Calculated properties

Crystal	Space group	Method	Result	experimental value
triclinic F11 Li4 O1 V3	P1	r2SCAN+U	theoretical density 3.41 g/cm3; energy above the lowest-energy combination of other phases 36 meV/atom	-
Li2SiO3	Cmc21	r²SCAN	theoretical density 2.55 g/cm3; energy above the lowest-energy combination of other phases -42 meV/atom; atomization energy per atom 5.46 eV/atom	density = 2.52 g/cm³
Ni3(AsO4)2	Cmce	r2SCAN+U+rVV10	theoretical density 5.58 g/cm3; energy above the lowest-energy combination of other phases -20 meV/atom	Ni3(AsO4)2 (xanthiosite, P21/c): density = 5.2 g/cm³
Al2GeO5	Cmcm	r²SCAN	theoretical density 4.35 g/cm3; energy above the lowest-energy combination of other phases 58 meV/atom; atomization energy per atom 5.86 eV/atom	-
triclinic Sb1 Se3 Te1	P-1	r2SCAN+rVV10	theoretical density 5.72 g/cm3; energy above the lowest-energy combination of other phases 55 meV/atom; atomization energy per atom 2.78 eV/atom	-
NiAsO4	I41md	r2SCAN+U	theoretical density 5.85 g/cm3; energy above the lowest-energy combination of other phases 104 meV/atom	-
monoclinic Ag1 Cd1 Te3 Tl1	Cm	r2SCAN+rVV10	theoretical density 6.46 g/cm3; energy above the lowest-energy combination of other phases 58 meV/atom; atomization energy per atom 2.63 eV/atom	-
monoclinic Hg2 Mg1 Te3	Cc	r2SCAN+rVV10	theoretical density 6.52 g/cm3; energy above the lowest-energy combination of other phases 13 meV/atom; atomization energy per atom 2.22 eV/atom	-
corundum-type Mg4Nb2O9	-	r²SCAN	theoretical density 4.41 g/cm3; energy above the lowest-energy combination of other phases -15 meV/atom; atomization energy per atom 6.01 eV/atom	-
rhombohedral Hf3 N4 Sr1	R-3m	r²SCAN	theoretical density 10.99 g/cm3; energy above the lowest-energy combination of other phases 15 meV/atom; atomization energy per atom 6.76 eV/atom; density of states at the Fermi level 0.20 per eV per atom	-
orthorhombic Bi1 S3 Sc1	Pnma	r2SCAN+rVV10	theoretical density 5.01 g/cm3; energy above the lowest-energy combination of other phases 8 meV/atom; atomization energy per atom 4.51 eV/atom	-
tetragonal Ag2 O2 Sr1	I41/amd	r²SCAN	theoretical density 6.68 g/cm3; energy above the lowest-energy combination of other phases 49 meV/atom; atomization energy per atom 3.92 eV/atom	-
BaLa8Ir5	C2/m	r²SCAN	theoretical density 7.72 g/cm3; energy above the lowest-energy combination of other phases 6 meV/atom; atomization energy per atom 5.60 eV/atom; density of states at the Fermi level 0.72 per eV per atom	-
orthorhombic perovskite SmScO3	-	r²SCAN	theoretical density 6.37 g/cm3; energy above the lowest-energy combination of other phases -24 meV/atom	-
tetragonal Fe1 Pt2	I4/mmm	r2SCAN+rVV10	theoretical density 17.35 g/cm3; energy above the lowest-energy combination of other phases 4 meV/atom; atomization energy per atom 5.98 eV/atom; density of states at the Fermi level 0.57 per eV per atom	-
rhombohedral Hg6 Th1	R-3	r²SCAN	theoretical density 13.65 g/cm3; energy above the lowest-energy combination of other phases 69 meV/atom; atomization energy per atom 1.35 eV/atom; density of states at the Fermi level 0.55 per eV per atom	-